First-principles data

Task: estimate the r²SCAN+rVV10 result for Cd1 H1 K2 S4 Sb1(011) surface (P-1) (top layer SH, then K).
Answer: outer atoms move out from slab middle (S) -0.20 Å and outer atoms move out from slab middle (H) -1.07 Å

Q: What does DFT (r2SCAN) give for As1 O6 Sr3(010) surface (Cmc21) (top layer 2 O, then O, As and 2 Sr, from the bulk band edges)?
A: The electron affinity is 4.48 eV.

Q: What does hybrid DFT (HSE06) give for the B_Si defect in sinoite (disilicon dinitride oxide) (remark: further charges may be stable)?
A: The zero phonon line (electron capture at charge 0) is 5.53 eV, the relaxation energy (electron capture at charge 0) is 1.04 eV, the mean phonon energy (electron capture at charge 0) is 103 meV, the lower bound on the Huang Rhys factor (electron capture at charge 0) is 10.1, the classical barrier to nonradiative capture (electron capture at charge 0) is 4.84 eV and the emission peak if radiative (electron capture at charge 0) is 4.49 eV.

Q: What does DFT (r2SCAN) give for B6 Fe21 Mn2(100) surface (Fm-3m) (top layer half a layer of Mn, then B)?
A: The outer atoms move out from slab middle (Mn) is -0.13 Å.

Task: estimate the DFT (r2SCAN) result for cubic perovskite BaVO3.
Answer: net magnetic moment 0.20 μB per atom

Q: What does DFT (r2SCAN) give for Hf2 Ru3 Sb2(10-11) surface (R3m) (top layer Sb, then Ru, Hf, Ru, Sb and Ru, from the bulk band edges)?
A: The electron affinity is 3.51 eV.

Q: What does DFT (r2SCAN) give for the (10-12) surface of NiAs-type BaO (P63/mmc) (ending in Ba over 2 O)?
A: The outer atoms move out from slab middle (Ba) is -0.16 Å.

Task: estimate the r²SCAN+rVV10 with HSE06 band edges result for Mg on In's site in Ca3In2As4 (Pnnm) (in the growth that favours it most).
Answer: formation energy with Fermi level at valence band top (charge 0) 0.47 eV and formation energy with Fermi level at valence band top (charge -1) 0.48 eV